Calculated properties

Within HSE06, complex of Ni_Mo and a nearby H adatom in unsupported monolayer 2H-MoS2 (remark: such values missed their lab check) is found to have a (1+/0) CTL above the VBM of 0.58 eV, a (1+/0) CTL below the CBM of 1.64 eV, a vacuum-aligned ε(+1/0) of -5.80 eV, a (0/1-) CTL above the VBM of 1.44 eV, a (0/1-) CTL below the CBM of 0.78 eV and a vacuum-aligned ε(0/-1) of -4.93 eV.